Computed values

formula  space group  theory  energy of mixing from RbScPo2 and RbLuPo2 in the R-3m structure [meV/atom]
LuPo6Rb3Sc2  C2/m  r²SCAN+D3(BJ)-ATM+SOC  1.567